crystal & system & functional & remark & result \\
\hline
bond-breaking step that turns adsorbed CH$_{3}$C(O)CHC(CH$_{2}$)O into adsorbed CH$_{3}$C(O)CHCCH$_{2}$ plus oxygen adatom on Al/Ir-terminated IrAl(110) & - & RPBE//rev-vdW-DF2 & not checked against measurements & surface reaction energy ΔE, each adsorbate in its own cell -0.17 eV \\
(110) surface of niobium carrying 0.8 Br per nm² on the terrace & etch step *NbBr4 + *Br → NbBr5(g) (the Nb is an adatom, and takes Br from the terrace), 1.23 nm² slab cell & r2SCAN+rVV10 & not checked against measurements; its electronic state is in doubt & ΔE$_{rxn}$ with the product adsorbed in its lowest-energy form found 0.94 eV; desorption energy of the gas-phase product from its most stable adsorbed configuration found 7.67 eV \\
clean (0001) facet of Ru & reaction Ru(tmm)(CO)3 → Ru(tmm)(CO)2* + CO* (Ru(tmm)(CO)3 = tricarbonyl(trimethylenemethane)ruthenium) at a full inhibitor layer of hexanethiol (bound by HexSH → C6H13S* + ½ H2; 5.7 per nm²), in-plane cell area 1.57 nm² & rev-vdW-DF2//r2SCAN+rVV10 & not checked against measurements; a spectator ligand has slipped on or left its metal; the inhibitors move aside, over an unknown barrier & ΔE$_{rxn}$ (separated reactants → adsorbed products) 1.67 eV \\
clean Si(001)-(2×1) apart from the reaction site & reaction SiH2* → SiH* + H* (decomposition of an adsorbed fragment; the group's H moves to a surface Si atom that is two bonds from its site) bridging the two atoms of one dimer (Ge and Ge), in-plane supercell area 2.36 nm² & r2SCAN+rVV10 & not checked against measurements; the path was followed in a higher electronic state & energy of reaction -0.01 eV \\
Si(100)-(2×1), with one H on each dimer atom & etch step (*Si)SiF3 → *SiF + SiF2(g) (SiF2 leaving; once the site has reacted with 2 HF), 1.18 nm² cell & RPBE//r2SCAN+rVV10 & r2SCAN+rVV10 missed its lab check on desorption & ΔE$_{rxn}$ including desorption of the products 1.22 eV; desorption energy of the gaseous reaction product -0.19 eV \\
amorphous Al$_{2}$O$_{3}$ with 7.2 OH/nm² & reaction AlMe3 → AlMe2* + Me* (AlMe3 = trimethylaluminium) at a full inhibitor layer of aniline (bound by aniline + OH* → C6H6N* + H2O; 4.5 per nm²), in-plane cell area 1.11 nm² & rev-vdW-DF2//r2SCAN+rVV10 & not checked against measurements; in the adsorbed product the ligand only bridges to the surface; one patch of a glass that a learned potential made; the slab has a lower form & ΔE$_{rxn}$ (separated reactants → adsorbed products) 1.68 eV \\
bond-breaking step that turns adsorbed CoH(PF$_{2}$)(PF$_{3}$)$_{2}$ into adsorbed Co(PF$_{2}$)(PF$_{3}$)$_{2}$ plus hydrogen adatom on Al/Co-terminated CoAl(110) & - & rev-vdW-DF2 & this method puts whole depositions too far uphill; the program warned about an electronic state & surface reaction energy ΔE, each adsorbate in its own cell -0.19 eV \\
CHCHCHCHC* + O* -> CHCHCCHC* + OH* on Co (0001) & - & r2SCAN+rVV10//rev-vdW-DF2 & not checked against measurements; its magnetic state may differ from rev-vdW-DF2's & surface reaction energy ΔE, each adsorbate in its own cell 0.25 eV \\